DFT results

HSE06 (relaxed in HSE06) predicts that H_i in a-InGaZnO4 (quench rate 270 K/ps) (simulation cell of 168 atoms, sample ID 2, Fermi level at the conduction band bottom, energies vs. ½H2) (remark: a learned potential made the glass; not checked against measurements; includes a lasting rearrangement of the glass) has a formation energy at the most stable site (charge -1, as a hydroxyl beside two trapped electrons) of -0.27 eV.